Formula	Space group	System	Theory	Result
SrNiGa₆	No. 123	same cell size and shape as CaNiGa₆	DFT-PBEsol	stiffness matrix element C33 145.3 GPa; stiffness matrix element C44 41.12 GPa; Poisson's ratio νH in the Hill approximation 0.285; polycrystalline longitudinal elastic wave velocity vl 4.661 km s⁻¹; aggregate shear-wave velocity VS 2.557 km s⁻¹; elastic Debye temperature θD 327.5 K
1T-PtS2	P-3m1	-	rev-vdW-DF2	stiffness matrix element C33 27.74 GPa; stiffness matrix element C44 36.39 GPa; Poisson's ratio νH in the Hill approximation 0.197
TaW₇	No. 139	-	DFT-PBEsol	stiffness matrix element C33 518.9 GPa; stiffness matrix element C44 140.6 GPa; Poisson's ratio νH in the Hill approximation 0.296; polycrystalline longitudinal elastic wave velocity vl 5.128 km s⁻¹; aggregate shear-wave velocity VS 2.761 km s⁻¹; elastic Debye temperature θD 365.1 K
CsBiSe₂	No. 160	-	DFT-PBEsol	stiffness matrix element C33 64.39 GPa; stiffness matrix element C44 19.69 GPa; Poisson's ratio νH in the Hill approximation 0.280; polycrystalline longitudinal elastic wave velocity vl 3.037 km s⁻¹; aggregate shear-wave velocity VS 1.680 km s⁻¹; elastic Debye temperature θD 173.7 K
Lu₆MoO₁₂	No. 148	same cell size and shape as Sc₆MoO₁₂	DFT-HSE06	stiffness matrix element C33 425.2 GPa; stiffness matrix element C44 94.58 GPa; Poisson's ratio νH in the Hill approximation 0.346; polycrystalline longitudinal elastic wave velocity vl 6.170 km s⁻¹; aggregate shear-wave velocity VS 2.992 km s⁻¹; elastic Debye temperature θD 446.8 K
K₂Mg₂SbBi	No. 99	-	DFT-HSE06	stiffness matrix element C33 34.31 GPa; stiffness matrix element C44 11.37 GPa; Poisson's ratio νH in the Hill approximation 0.234; polycrystalline longitudinal elastic wave velocity vl 3.331 km s⁻¹; aggregate shear-wave velocity VS 1.962 km s⁻¹; elastic Debye temperature θD 202.2 K
Cu₃Se₂	No. 155	-	DFT-r2SCAN	stiffness matrix element C33 91.87 GPa; stiffness matrix element C44 17.80 GPa; Poisson's ratio νH in the Hill approximation 0.381; polycrystalline longitudinal elastic wave velocity vl 3.888 km s⁻¹; aggregate shear-wave velocity VS 1.708 km s⁻¹; elastic Debye temperature θD 224.1 K
BeSe	P-3m1	-	rev-vdW-DF2	stiffness matrix element C33 36.39 GPa; stiffness matrix element C44 5.55 GPa; Poisson's ratio νH in the Hill approximation 0.262
YSbO₄	No. 141	-	DFT-PBEsol	stiffness matrix element C33 283.7 GPa; stiffness matrix element C44 51.57 GPa; Poisson's ratio νH in the Hill approximation 0.345; polycrystalline longitudinal elastic wave velocity vl 6.053 km s⁻¹; aggregate shear-wave velocity VS 2.943 km s⁻¹; elastic Debye temperature θD 402.9 K
CdMg3S3Te	R3m	-	DFT-PBEsol	stiffness matrix element C33 82.53 GPa; stiffness matrix element C44 13.83 GPa; Poisson's ratio νH in the Hill approximation 0.362; polycrystalline longitudinal elastic wave velocity vl 4.675 km s⁻¹; aggregate shear-wave velocity VS 2.174 km s⁻¹; elastic Debye temperature θD 248.0 K
Mg2ScTiIr2Zn2	P-4m2	-	DFT-PBEsol	stiffness matrix element C33 153.8 GPa; stiffness matrix element C44 79.53 GPa; Poisson's ratio νH in the Hill approximation 0.334; polycrystalline longitudinal elastic wave velocity vl 4.676 km s⁻¹; aggregate shear-wave velocity VS 2.336 km s⁻¹; elastic Debye temperature θD 312.5 K
Sr₂NiCuP₂	No. 187	-	DFT-r2SCAN	stiffness matrix element C33 123.9 GPa; stiffness matrix element C44 42.47 GPa; Poisson's ratio νH in the Hill approximation 0.248; polycrystalline longitudinal elastic wave velocity vl 5.377 km s⁻¹; aggregate shear-wave velocity VS 3.110 km s⁻¹; elastic Debye temperature θD 377.1 K
LaBr₃ (lanthanum(III) bromide)	No. 148	same cell size and shape as YBr₃	HSE06+D3	stiffness matrix element C33 17.83 GPa; stiffness matrix element C44 2.66 GPa; Poisson's ratio νH in the Hill approximation 0.401
Mo₃Co₂NiSi₃	No. 156	-	DFT-r2SCAN	stiffness matrix element C33 310.1 GPa; stiffness matrix element C44 42.15 GPa; Poisson's ratio νH in the Hill approximation 0.410; polycrystalline longitudinal elastic wave velocity vl 5.986 km s⁻¹; aggregate shear-wave velocity VS 2.342 km s⁻¹; elastic Debye temperature θD 326.9 K
NaYIn₂I₆	No. 146	-	DFT-r2SCAN	stiffness matrix element C33 14.79 GPa; stiffness matrix element C44 5.91 GPa; Poisson's ratio νH in the Hill approximation 0.359; polycrystalline longitudinal elastic wave velocity vl 2.114 km s⁻¹; aggregate shear-wave velocity VS 0.992 km s⁻¹; elastic Debye temperature θD 94.78 K
Mg₃SeTe₂	No. 119	-	DFT (LDA)	stiffness matrix element C33 51.36 GPa; stiffness matrix element C44 18.18 GPa; Poisson's ratio νH in the Hill approximation 0.361; polycrystalline longitudinal elastic wave velocity vl 4.068 km s⁻¹; aggregate shear-wave velocity VS 1.897 km s⁻¹; elastic Debye temperature θD 204.2 K